| formula | system | theory | remark | result |
|---|---|---|---|---|
| tetragonal (P42/nmc) HfO2 with Co on 6.25% of the cation sites and compensating vacancies on 3.12% of the O sites | stress-free, one quasi-random Hf30Co2O62 cell | r2SCAN+rVV10 | the tetragonal cell is distorted, and is tetragonal only on average | mean Born effective charge on Co atoms 2.32 e; mean Born effective charge on Hf atoms 5.18 e; mean Born effective charge on O atoms -2.58 e |
| P42/nmc-phase ZrO2 whose cation sites are 9.38% Co and whose O sites are 4.69% vacant, the vacancies compensating the dopant | unstressed, disorder represented by a single Zr29Co3O61 quasirandom cell | r2SCAN+rVV10 | - | mean Born effective charge on Co atoms 2.28 e; mean Born effective charge on Zr atoms 5.36 e; mean Born effective charge on O atoms -2.66 e |
| polar Pca2₁ Hf0.5Zr0.5O2 containing Co on 9.38% of cation sites together with compensating O-site vacancies on 4.69% of O sites | unstressed, disorder represented by a single Zr15Hf14Co3O61 quasirandom cell | r2SCAN+rVV10 | - | mean Born effective charge on Co atoms 2.31 e; mean Born effective charge on Hf atoms 5.17 e; mean Born effective charge on Zr atoms 5.31 e; mean Born effective charge on O atoms -2.60 e |
| P42/nmc-phase HfO2 whose cation sites are 9.38% Co and whose O sites are 4.69% vacant, the vacancies compensating the dopant | unstressed, disorder represented by a single Hf29Co3O61 quasirandom cell | r2SCAN+rVV10 | the tetragonal cell is distorted, and is tetragonal only on average | mean Born effective charge on Co atoms 2.22 e; mean Born effective charge on Hf atoms 5.18 e; mean Born effective charge on O atoms -2.57 e |